Calculated properties

## attack by H2O2, with retention of its O–O bond, that ruptures the Ge–O bond of a Ge(OGeH3)(OH)2-OGeH3 cluster representing GeO2 in aqueous medium, 3 added explicit waters, c(etchant) = 1 mol/L, along the associative path
LC-ωPBE-D3(BJ)/SMD//B3LYP-D4 results
remark: this method missed its lab check
Gibbs free energy barrier at 25 °C (largest rise from the reactants or any preceding minimum): 61.4 kJ/mol
log10(k_Eyring/s⁻¹) per bond at 25 °C with 1 mol/L etchant: 2.0

## vacuum-separated ZrO2 (101) slab containing 6 cation planes and constructed from the tetragonal structure (space group P42/nmc), Miller indices on a 3.6 × 3.6 × 5.2 Å lattice, bare, 1 Hf dopant(s) on Zr sites per 45 Å², dopants in cation layer 2
PBEsol on r2SCAN+rVV10 geometries results
remark: not checked against measurements
solution energy (taking up monoclinic HfO2 and giving off monoclinic ZrO2): 0.054 eV per Hf
change in vacuum-level discontinuity on dopant incorporation (surface near the dopants minus remote surface): 0.01 eV

## rutile TiO2 with 2 Al for Ti and 1 O vacancy in 8 formula units, lowest arrangement found, (110) film strained 50% of the way to the lattice of RuO2, space group Cm
r2SCAN+rVV10 results
remark: not checked against measurements; the film keeps a shear from its dopants' order
basal-parameter misfit strain imposed on the film plane (+ tensile, − compressive): -0.75 %
imposed in-plane lattice strain via the c-axis length (+ = tensile): 2.58 %

## gas-phase protolysis Pt(CH3)3Cp + HBr → Pt(CH3)3Br + CpH
PBE0-D3(BJ)//ωB97X-D3(BJ) results
remark: the same calculation in ωB97M-V missed its lab check on transition metals' reaction enthalpies
ΔH_r(T = 298 K): 18.9 kJ/mol

## ordered Ga0.125Al0.875N in Cm, Ga-site Ag, ordered alloy
DD-RSH-CAM results
spectral width of the emission at T = 300 K (e⁻ capture, initial q = -1): 0.55 eV

## Σ5 (310)[001] symmetric tilt coincidence-site-lattice boundary in CsCl-type RhAl with Zr occupying the Rh site, Rh substitutional site, 1.3 Å off the boundary plane, 1 solute/0.84 nm²
r2SCAN meta-GGA results
remark: not checked against measurements
solute segregation energy, referenced to a substitutional site in bulk RhAl (negative values favour segregation): -2.42 eV

## amorphous In-Ga mixed oxide with a molar In-to-Ga ratio of 1:5, O atom (bonded to 2 In and 1 Ga; 3.41 Å from the defect) at an O vacancy (charge +2; the missing O was bonded to 1 In and 2 Ga; nearest metals Ga at 2.1 Å, In at 2.3 Å, Ga at 3.1 Å, Ga at 3.5 Å and In at 3.6 Å)
r2SCAN meta-GGA results
remark: such values missed their lab check; a learned potential made the glass
C_Q (e²qQ/h) of ¹⁷O: 6.24 MHz
η_Q: 0.43

## (0001) surface of GaN with an Cl : top-Ga ratio of 3 : 4, ligand transfer Cl* + Hhfac → hfac* + HCl, which hands hfac to a top Ga atom (originally bonded to 3 N and 2 Cl), 1.05 nm² supercell
r2SCAN+rVV10 results
remark: the polar slab has an unscreened field
ZPE(TS) − ZPE(adsorbed state): -0.08 eV
change in zero-point energy from the separated reactants to the transition state: -0.08 eV
zero-point energy contribution to the adsorption energy prior to reaction: 0 eV